DFT results

| compound | symmetry | system | theory | distance of the deepest V_Sb transition level from the closest band edge in HSE06 [eV] |
|---|---|---|---|---|
| hexagonal antiperovskite Ba3SbN | P63/mmc | V(Sb) | the study of a defect in HSE06 (with r2SCAN+rVV10's lattice and size correction) | 0.59 |